First-principles data

Cd2MgO6Zn3 [No. 21], -1% biaxial strain in the (010) plane | PBE | longest center-to-vertex distance in the Zn coordination polyhedron 2.026 Å | strain perpendicular to the (010) plane 1.517 %
AlIn3N4 [No. 215] | PBEsol (remark: doubtful: it includes the strain energy of another functional's geometry) | formation energy per atom -0.32 eV per atom
TiMoSi2 [Pmc21] | optB88-vdW | formation energy per atom -0.36 eV per atom
O5WZr [No. 31], +3.6% biaxial strain in the (010) plane | PET-OMAD-S (machine-learned potential) | energy relative to the unstrained structure 33.94 meV atom⁻¹ | average in-plane normal stress (+ tensile, − compressive) 8.758 GPa